Simulation summary

With r2SCAN+rVV10, we obtain for orthorhombic GaOBr (Pca21, No. 29) an E_form of -1.6 eV/atom.

With phonons alone in PBEsol, at 300 K, we obtain for 1T-TiTe2 (P-3m1) an electron MFP at 300 K of 6.1 nm.

Calculations on tetragonal SrTh2N2F4 (I4/mmm, No. 139) (temperature: 300) with DFT (r2SCAN) yield a fractional four-phonon contribution to the inverse lifetime of heat-carrying phonons at 300 K from Boltzmann transport theory at the r2SCAN level of 7 % and a phonon mean free path at 50% cumulative lattice thermal conductivity at 300 K (BTE, r2SCAN) of 18.5 nm.

Calculations on orthorhombic MgAlSi (Pnma, No. 62) with DFT (PBE) yield a density of 2.46 g/cc, an energy relative to competing phases of 33 meV atom⁻¹, a cohesive energy (E_coh) of 3.21 eV/atom and a density of states at the Fermi energy of 0.28 per eV per atom.